First-principles data

Within vdW-DF-cx, Y2Ti2SiGe (Imma) is found to have a D(E) averaged from about 0.4 eV below to about 0.4 eV above EF of 1.087 states/eV per atom. Within r2SCAN meta-GGA, cadmium mercury zinc sulfide (CdHg2ZnS4) (Cm) (uniaxial strain ε = -0.5% along [100]) is found to have an energy difference ΔE with respect to the unstrained lattice of 0.133 meV/atom and an applied uniaxial stress (σ > 0 for tension) of -0.353 GPa. Within PET-OMat-S (machine-learned potential), Mg2AgZn2Hg intermetallic (C2/m) ((001) plane strained biaxially by +2.25%, remaining dimensions unchanged) is found to have an energy difference ΔE with respect to the unstrained lattice of 8.067 meV/atom and a mean in-plane stress (negative in compression) of 2.837 GPa. Ga2Al2P3Sb (C2) was studied in DFT-LDA, where its harmonic average of the effective mass of holes over crystal directions equals 0.228 mₑ. ZrMo2N3 (P-6m2) was studied in PET-OMAD-S (machine-learned potential), where its bulk modulus B0 equals 292 GPa. Within AM05, Ca3MgAg2 intermetallic (P4/mmm) is found to have a D(E) averaged from about 0.2 eV below to about 0.2 eV above EF of 0.796 states/eV per atom. Within r2SCAN meta-GGA, Cs2ThBr3Cl2I (Fmm2) is found to have a theoretical density of 4.228 g/cc, a mean distance to the closest neighbouring atom of 3.057 Å, a lattice parameter a of 11.10 Å, a cell length b of 11.53 Å, a lattice parameter c of 11.48 Å and an average distance between each Br atom and its closest neighbour of 2.848 Å. GdIr2Ga2 intermetallic (I4/mmm) was studied in DFT (PBEsol), where its lattice parameter a equals 4.196 Å, its lattice parameter c equals 9.973 Å, its theoretical density equals 12.88 g/cc, its mean distance to the closest neighbouring atom equals 2.602 Å, its distance from iridium to the closest atom in its first coordination shell equals 2.450 Å and its largest Ir–ligand distance in the first coordination shell equals 2.450 Å. Within r2SCAN meta-GGA, zirconium titanium oxide (ZrTi2O) (Cmmm) is found to have a volume of 15 A^3/atom. TlAlPAs (R3m) was studied in mBJ+SOC, where its calculated bandgap energy equals 0.7 eV. MgScTa intermetallic (P3m1) was studied in DFT (PBEsol), where its bulk modulus B0 equals 83 GPa. Within DFT (PBEsol), beryllium zinc selenide (BeZnSe2) (R-3m) is found to have a D(E) averaged from about 0.2 eV below to about 0.2 eV above EF of 0.221 states/eV per atom and a mean Fermi speed of 4.441 10⁵ m/s. Within DFT (PBEsol), Sn3AsO4F3 (R3) (using the Sn3PO4F3 cell parameters) is found to have a calculated Eg^dir of 3.249 eV. WMoRu4Cu2 intermetallic (Amm2) was studied in DFT (PBEsol), where its θD^el equals 411.0 K. Within r2SCAN+D3(BJ), ZrSe2Br2 (C2/m) (-3.6% equibiaxial strain in (001)) is found to have a lowest optical phonon frequency at Γ (imaginary shown as negative) of 63.90 cm^-1. Within RPA@r2SCAN, sodium zinc phosphide (NaZnP) (P4/nmm) is found to have a formation energy of -0.5 eV per atom. Cu2SbPS8 (C2) was studied in AK13, where its calculated bandgap energy equals 1.2 eV. Al2At3 (I41/amd) was studied in HSE03 (remark: doubtful: the k-mesh, or the interpolation on it, may be too coarse), where its D(E) averaged from about 0.2 eV below to about 0.2 eV above EF equals 0.112 states/eV per atom. Within DFT (PBEsol), Fr2CsScF6 (I4/m) is found to have a static dielectric constant κ of 11. Si2Ge3C (Imm2) was studied in SCAN+rVV10, where its D(E) averaged from about 0.2 eV below to about 0.2 eV above EF equals 0.026 states/eV per atom. Within DFT (PBEsol), LaY2NO2 (P-3m1) is found to have a ρ0λ along c of 21.38 10⁻¹⁶ Ω m², an isotropic Poisson ratio (VRH) of 0.231, a longitudinal acoustic velocity (polycrystalline average) of 6.535 km s⁻¹, a polycrystalline shear wave velocity of 3.866 km s⁻¹ and a θD^el of 520.7 K. Within DFT (PBEsol), Mg3Hf2 intermetallic (R-3m) is found to have a D(E) averaged from about 0.2 eV below to about 0.2 eV above EF of 0.594 states/eV per atom. Within DFT-LDA, B4As3P (Cm) is found to have a volume of 13 A^3/atom. Within HISS, PtAgZn2 intermetallic (Fm-3m) is found to have a calculated bandgap energy of 0.0 eV. V2GeN (P63/mmc) (using the Ti2GeN cell parameters) was studied in WC, where its D(E) averaged from about 0.2 eV below to about 0.2 eV above EF equals 1.011 states/eV per atom. Within r2SCAN meta-GGA, InGaSbP (P4/nmm) is found to have a lowest optical phonon frequency at Γ (imaginary shown as negative) of 37.35 cm^-1. LiCu3 intermetallic (Pmm2) (using the PdCu3 cell parameters) was studied in rMS-RPBEl, where its D(E) averaged from about 0.2 eV below to about 0.2 eV above EF equals 0.309 states/eV per atom. ZrNb3C2N2 (Pmmm) was studied in DFT-LDA, where its D(E) averaged from about 0.2 eV below to about 0.2 eV above EF equals 0.389 states/eV per atom. Within DFT (PBEsol), Rb2MgSiTe4 (I-42m) is found to have a static dielectric constant κ of 9. In5GaP5As (P3m1) was studied in r2SCAN+SOC, where its calculated Eg^dir equals 0.443 eV. aluminum tantalum oxide (Al3TaO7) (C2221) was studied in EV93, where its direction-averaged optical dielectric constant equals 4.140 and its polarization-averaged long-wavelength refractive index equals 2.035. Within r2SCAN meta-GGA, TiMo2Si2C5 (R3m) (+1% biaxial strain in the (0001) plane) is found to have a (0001) out-of-plane strain of -0.669 %.